Computed values

- amorphous InGaZnO4, O atom (bonded to 1 Ga and 2 Zn; 2.51 Å from the defect) at an O vacancy (charge +2; the missing O was bonded to 2 In and 2 Zn; nearest metals Zn at 2.1 Å, In at 2.3 Å, In at 2.4 Å, Zn at 2.6 Å and Ga at 3.2 Å): LAK on r2SCAN geometries (remark: such values missed their lab check; a learned potential made the glass) electric quadrupole coupling constant C_Q of the O-17 nucleus 5.15 MHz